Calculated properties

1. Hf2TiCN2 (P3m1): DFT-PBEsol ΔEf -1.66 eV per atom
2. CuAlO2 (Pna21), Zn substituting for Cu, 25% Zn: DFT-PBEsol unit-cell edge length a 5.284 Å, b-axis lattice constant 6.427 Å, lattice parameter c 5.230 Å, average distance from the impurity site to the 4 nearest atoms 2.068 Å, relative change in mean atomic volume 1.649 %